First-principles data

formula, symmetry, system, method, remark, density of electronic states g(E) within roughly 0.2 eV on either side of the Fermi level [states/eV per atom]
Al3BaZn, -, "(100)-oriented film, ca. 13 Å thick", PBEsol, doubtful, 0.464
(10-10)-oriented Al3Ca2Rh surface, P63/mmc, 9.6 Å thick layer, PBEsol, -, 0.623
(100)-oriented Ga2Sc2Zr surface, P4/mbm, 11.4 Å thick layer, HISS, -, 0.780
(0001)-oriented Ag3In surface, P63/mmc, 9.5 Å thick layer, r2SCAN, -, 0.343